First-principles data

BPSG (Si₂₈B₆P₄O₇₅ model, Si:B:P = 14:3:2), reaction P-O + CH3OH → P-OCH3 + H-O of one molecule with one P-O bond, at one 1.57 Å bond picked for a low product, with the attacked P bonded to 4 O, and the leaving O to 1 P and 1 Si at an angle of 151° to the bond
functional: transition-state theory on r²SCAN+rVV10
remark: not checked against measurements; the glass is a bond-switching model; the highest of 2 saddles; the H passes by way of another atom; a higher saddle may lie on the way; no tunnelling or back reaction
log10 of the prefactor in s⁻¹ (including the zero-point term, 25 °C): 13.6
log10 of the prefactor in s⁻¹ (including the zero-point term, 400 °C): 12.7
log10 of the prefactor in s⁻¹ (including the zero-point term, 900 °C): 12.5

Nb₂O₅ (amorphous), reaction Nb-O + H2S → Nb-SH + H-O of one molecule with one Nb-O bond, at one 3.39 Å bond picked for a low transition state, with the attacked Nb bonded to 5 O, and the leaving O to 2 Nb at angles of 113° and 134° to the bond
functional: transition-state theory on r²SCAN+rVV10
remark: not checked against measurements; a learned potential made the glass; other bonds change too; rough, as the saddle's unstable mode wasn't resolved; the attacked bond doesn't fully break; a higher saddle may lie on the way; no tunnelling or back reaction
log10 of the prefactor in s⁻¹ (including the zero-point term, 25 °C): 13.7
log10 of the prefactor in s⁻¹ (including the zero-point term, 400 °C): 13.2
log10 of the prefactor in s⁻¹ (including the zero-point term, 900 °C): 13.0